RhAsTe, (001) slab, thickness t ≈ 12 Å by LDA → E_vac − E_CBM 4.92 eV
BaTlSb (P63mc), (10-10) surface, film thickness 12.6 Å by vdW-DF3-opt2 → E_vac − E_CBM 3.14 eV
InRhO3 perovskite, (100) surface, film thickness 5.4 Å by r2SCAN → E_vac − E_CBM 5.07 eV
ZrGe2O6, (10-11) slab, ~12 Å thick, indexed on the ordered crystal's axes by SOGGA → E_vac − E_CBM 3.85 eV
stibnite Sb2S3 (Pnma), sheet, 1 layer by rev-vdW-DF2 → E_vac − E_CBM 4.45 eV
GaAlN2 (Pca21), (100) surface, 10.9 Å film by PBEsol → E_vac − E_CBM 3.56 eV
CdGaNO (Pca21), (100) surface, 11.6 Å film by SOGGA → E_vac − E_CBM 4.55 eV
ordered LaPtSb0.5P0.5 (P3m1), (11-20) surface, film thickness 8.8 Å by r2SCAN → E_vac − E_CBM 3.62 eV
FrAsSe3 (P21), (100) surface, film thickness 19.8 Å by HSE06 → E_vac − E_CBM 2.89 eV
zinc silicate (I-42m), (100) surface, film thickness 9.4 Å by HSE06 → E_vac − E_CBM 4.70 eV
NaRhF6 (Fm-3m), (001) surface, film thickness 8.3 Å by r2SCAN+rVV10 → E_vac − E_CBM 7.75 eV
RbKS (Pnma), (110) surface, film thickness 10.6 Å by LDA → E_vac − E_CBM 1.10 eV
Mg2SeTe (R-3m), (11-20) surface, 8.0 Å film by r2SCAN → E_vac − E_CBM 3.48 eV
Ga2AlAsTe3 (Cm), (010) surface, film thickness 10.2 Å by PBEsol → E_vac − E_CBM 4.30 eV
SrBeAsH (P3m1), (11-20) surface, film thickness 9.9 Å by MS-B86bl → E_vac − E_CBM 2.43 eV
LaAuSn (F-43m), (110) surface, 9.7 Å film by TASK → E_vac − E_CBM 2.69 eV